{"formula": "YGaScInN4", "sg": "Pmm2", "xc": "DFT-PBE", "remark": "doubtful: the cell and its end members may not have kept one structure", "energy of mixing from Y2ScInN4 and Ga2ScInN4 in the Pmmm structure [meV/atom]": -16.98}